DFT results

Formula; Space group; System; Functional; Remark; Result
Fe2Ga2Ge; P-3m1; -; TM; not the ground state; "DOS near E_F (about ±0.2 eV) 0.827 states/eV per atom; spin polarisation near the Fermi level -69.52 %; maximum spin magnetic moment on a single atom 1.657 μB"
BaCu2Al; C2/m; -; r2SCAN; -; cell volume per atom 22.9 Å³/atom
AlPd2; I4/mmm; -; HSE06; doubtful; mean Fermi velocity ⟨v_F⟩ 9.710 10⁵ m/s
BeNaP; P-6m2; -; PET-MAD-S 1.6 (machine-learned potential); -; cell volume per atom 17.3 Å³/atom
Mo2ReS4SeTe; Cm; -; r²SCAN+D3(BJ); -; formation energy per atom -0.67 eV per atom
Mg3SSeTe; Imm2; -; optB88-vdW; -; theoretical bandgap 1.95 eV
Pt3Ru2; R-3m; (0001) in-plane biaxial strain of +0.8%; r2SCAN; -; lowest ω_opt(Γ) (< 0 if imaginary) 50.38 cm-1
RbCdIrH6; F-43m; -; r2SCAN; -; cell volume per atom 11.8 Å³/atom